Simulation summary

## monoclinic SnGeSi7C3 (Cm)
MS2 results
remark: doubtful: it includes the strain energy of another functional's geometry
energy of mixing from Ge2Si7C3 and Sn2Si7C3 in the Cm structure: 49.13 meV/atom